crystal & space group & case & functional & result \\
\hline
Ti2HfMoC4 & C2/m & +1.2% uniaxial strain along [010] & PET-OMAD-S (machine-learned potential) & volume 10.6 Å³ per atom \\
orthorhombic BaTiO3 & - & (001) plane strained biaxially by +1.5%, remaining dimensions unchanged & DFT-PBE & strain energy Es 5.330 meV atom⁻¹; mean biaxial stress (tension positive) 4.368 GPa \\